Computed values

When the C_B–C_B center in hexagonal BN (at the measured lattice, charge +1, spin 1/2, about C2v symmetry, nucleus: B with 3 N at 1.43 to 1.47 Å, 2.51 Å from the atom with the most spin, mean of 2 alike) is calculated with HSE06 hybrid DFT (remark: in a test radical the isotropic part was over 25% off the all-electron value), the principal ¹¹B hyperfine value (smallest in size) is -0.54 MHz, the principal ¹¹B hyperfine value (middle in size) is 0.82 MHz, the principal ¹¹B hyperfine value (largest in size) is -2.62 MHz and the core-polarization part of the isotropic ¹¹B hyperfine coupling is -1.55 MHz.